{"compound": "clean TiN(100)", "system": "reaction SiMe2(nOct)(NMe2) → C12H28NSi* + H* (by C-H scission, with the H going to the surface's N; SiMe2(nOct)(NMe2) = (dimethylamino)dimethyl(octyl)silane), 1.78 nm² periodic slab, gas held at 10 Pa", "method": "transition-state theory on optB88-vdW//r2SCAN+rVV10", "remark": "r2SCAN+rVV10 missed its lab check on sticking probabilities; crowded by its periodic images; with estimated vibrations", "log10 k_fwd (k_fwd in s⁻¹, adsorbed reactant) at 250 °C": 1.5}
{"compound": "a-HfO2 slab with 6.7 surface OH per nm²", "system": "reaction O-H* + HfCl4 → O-HfCl3* + HCl at a full inhibitor layer of octylphosphonic acid (bound by OctPO3H2 + OH* → PC8H17O3* + H* + H2O; 5.0 per nm²), 1.19 nm² supercell", "method": "ωB97M-V//r2SCAN+rVV10", "remark": "not checked against measurements; a surface atom is drawn up, over an unknown barrier; from a constrained structure, not a true saddle; one patch of a glass that a learned potential made; the reference layer relaxed to a lower form", "transition-state level, with the zero of energy at the separated reactants [eV]": 4.76, "transition-state energy relative to the adsorbed state [eV]": 5.16, "increase in TS energy caused by the inhibitor, relative to the uninhibited surface, each at its best site [eV]": 6.36}
{"compound": "methylated amorphous SiO2 with 2.8 Si-CH3/nm² and 1.4 OH/nm² (model of SiOCH)", "system": "reaction Ru(PhEt)(Et-chd) → Ru(PhEt)* + Et-chd (Ru(PhEt)(Et-chd) = (1-ethyl-1,4-cyclohexadiene)(ethylbenzene)ruthenium) at a full inhibitor layer of (dimethylamino)trimethylsilane (bound by SiMe3(NMe2) + H* → SiC3H9* + C2H7N; 0.7 per nm²), 1.45 nm² periodic slab, gas held at 10 Pa", "method": "transition-state theory on ωB97M-V//r2SCAN+rVV10", "remark": "not checked against measurements; crowded by its periodic images; no saddle was found; one patch of a glass that a learned potential made; the products lie above the transition state; the slab may have a lower form; with estimated vibrations", "log10 of the site-normalized net reaction rate in s⁻¹ at 150 °C, with competing channels neglected": -31.9, "log10 of the site-normalized net reaction rate in s⁻¹ at 250 °C, with competing channels neglected": -25.0, "log10 of the site-normalized net reaction rate in s⁻¹ at 350 °C, with competing channels neglected": -20.3}
{"compound": "bare tungsten(110)", "system": "reaction C9H13O3Si* + H2 → SiPh(OMe)3 + H* at a full inhibitor layer of trimethoxy(phenyl)silane (bound by SiPh(OMe)3 → SiC9H13O3* + ½ H2; 1.3 per nm²), 1.48 nm² supercell", "method": "RPBE//r2SCAN+rVV10", "remark": "r2SCAN+rVV10 missed its lab check on layers' densities and losses; some of the layer's molecules broke further as it was packed", "transition-state energy relative to the adsorbed state [eV]": 0.59, "transition-state level, with the zero of energy at the separated reactants [eV]": 0.63, "reaction energy with the products still adsorbed, referenced to the separated reactants [eV]": -1.11, "overall energy change of reaction from isolated reactants to isolated products [eV]": -0.80, "desorption energy of the gaseous by-product [eV]": 0.31}